Q: What does LDA give for orthorhombic K₂SbNbO₆ [Pmm2] (biaxial ε∥ = -3%, (100) plane)?
A: The electron band mass is 0.25 m_e.

Q: What does mBJ give for spinel Ni₂GeO₄?
A: The electron band mass is 0.42 m_e.